Simulation summary

| Crystal | Space group | Theory | Remark | Result |
|---|---|---|---|---|
| In<sub>5</sub>Sn<sub>6</sub> | C2/m | DFT (r2SCAN) | - | states at the Fermi level per eV per atom of its element (In 5s) 0.12; states at the Fermi level per eV per atom of its element (In 5p) 0.25; states at the Fermi level per eV per atom of its element (Sn 5s) 0.064; states at the Fermi level per eV per atom of its element (Sn 5p) 0.38 |
| V<sub>3</sub>Cu<sub>2</sub> | I4/mmm | DFT (r2SCAN) | - | unscreened plasma energy of free electrons 3.26 eV; lowest plasmon 15.02 eV; sunlight absorbed by an opaque piece 40 %; daylight through a 10 nm film 16 %; mean interband ε2 from 800 to 2500 nm 43 |
| PbGa<sub>2</sub>Br<sub>8</sub> | C2/m | r2SCAN+rVV10 | - | energy above hull 21 meV/atom; cohesive energy 2.86 eV/atom; density 4.37 g/cm³; formation energy with spin-orbit coupling -0.922 eV/atom |
| SrIn<sub>2</sub>GeSi | P3m1 | DFT (r2SCAN) | - | mean Bader charge (Sr) 1.40 e; mean Bader charge (In) 0.36 e; mean Bader charge (Ge) -1.08 e; mean Bader charge (Si) -1.04 e |
| CeFeSi<sub>2</sub> | P-1 | DFT (r2SCAN) | - | elastic constant (C11) 210 GPa; elastic constant (C12) 45.2 GPa; elastic constant (C13) 43.6 GPa; elastic constant (C22) 203 GPa; elastic constant (C23) 29.6 GPa; elastic constant (C33) 168 GPa |
| filled skutterudite BaRu<sub>4</sub>P<sub>12</sub> | - | DFT (r2SCAN) | - | permittivity at 633 nm (ε1) 13; permittivity at 633 nm (ε2) 3.6 |
| Zr<sub>6</sub>C<sub>2</sub>O<sub>3</sub>N | C2/m | DFT (r2SCAN) | - | mean Bader basin volume (Zr) 12.2 Å³; mean Bader basin volume (C) 13.6 Å³; mean Bader basin volume (O) 12.3 Å³; mean Bader basin volume (N) 12.4 Å³ |
| La6IrPt2Br3 | C2/m | r2SCAN+rVV10 | - | reflectance (450 nm) 26 %; reflectance (550 nm) 25 %; reflectance (633 nm) 34 %; reflectance (650 nm) 37 % |
| Nb<sub>3</sub>Mn<sub>8</sub>Zn | Cm | DFT (r2SCAN) | - | resistivity times mean free path along worst axis 32.9 ×10⁻¹⁶ Ω m²; spin polarisation of current 11 % |
| Zr<sub>2</sub>RuGa<sub>3</sub> | P6<sub>3</sub>/mmc | DFT (r2SCAN) | - | absorption of a small sphere in water (400 to 700 nm) 12 μm²/μm³; absorption of a small sphere in water (700 to 1350 nm) 4.2 μm²/μm³ |
| ScRhP | Pnma | DFT (r2SCAN) | - | bulk modulus 175 GPa |
| K<sub>2</sub>Pb(SeO<sub>4</sub>)<sub>2</sub> | R-3m | DFT (r2SCAN) | - | electrons per atom (filled shells, Se 4p) 1.4; band centre from the valence band top (filled shells, Se 4p) -5.27 eV; electrons per atom (filled shells, O 2p) 4.9; band centre from the valence band top (filled shells, O 2p) -2.22 eV |
| V2MoCo | P4/mmm | DFT (r2SCAN) | - | field gradient Vzz (V) 1.20 ×10²¹ V/m²; field gradient's asymmetry (V) 0.04; quadrupole coupling size (V) 1.51 MHz; highest NQR line (V) 0.324 MHz; field gradient Vzz (Mo) -5.80 ×10²¹ V/m²; field gradient's asymmetry (Mo) 0.00 |
| ScZrRuPd | F-43m | DFT (r2SCAN) | - | wavelength (dip in reflectance) 410 nm; reflectance (dip in reflectance) 40 % |
| RbHf2Se4 | C2/m | r2SCAN+rVV10 | - | formation energy -1.6 eV/atom |
| ZrSb | Cmcm | DFT (r2SCAN) | - | Curie Weiss temperature 15 K |
| Ba<sub>2</sub>AlS<sub>4</sub> | P2<sub>1</sub>/m | r2SCAN+rVV10 | - | absorption of a small sphere in water (400 to 700 nm) 13 μm²/μm³; absorption of a small sphere in water (700 to 1350 nm) 6.9 μm²/μm³ |
| thorium diantimonide (ThSb<sub>2</sub>) | P4/nmm | r2SCAN+rVV10 | - | states at the Fermi level per eV per atom of its element (Th 6d) 0.13; states at the Fermi level per eV per atom of its element (Th 5f) 0.18; states at the Fermi level per eV per atom of its element (Sb 5s) 0.022; states at the Fermi level per eV per atom of its element (Sb 5p) 0.31 |
| Cs2TlIrF6 | Fm-3m | DFT (r2SCAN) | - | formation energy -2.3 eV/atom |
| Y4Co2In5 | P2/m | DFT (r2SCAN) | - | mean Bader charge (Y) 1.52 e; mean Bader charge (Co) -1.18 e; mean Bader charge (In) -0.75 e |
| TiNb<sub>2</sub>Rh | P4mm | DFT (r2SCAN) | - | formation energy -0.3 eV/atom |
| Pt<sub>9</sub>Zn<sub>2</sub>Sn | P4/mmm | DFT (r2SCAN) | - | interband ε2 (3 eV) 14; interband ε2 (5 eV) 6.8 |
| tetragonal DyFe2PaO8 | I-4m2 | r2SCAN+U shifted to the HSE06 gap | 4f levels left out | calculated onset above band gap 0.31 eV; onset of direct absorption at 10 per μm 2.00 eV; direct absorption at 589 nm 18 per μm; efficiency of an ideal solar cell 0.5 μm thick by direct absorption 21.1 % |
| ruthenium monoboride (RuB) | I4<sub>1</sub>md | DFT (r2SCAN) | - | colour CIELAB (L*) 76; colour CIELAB (a*) -3; colour CIELAB (b*) -1; colour CIELAB (C*) 3 |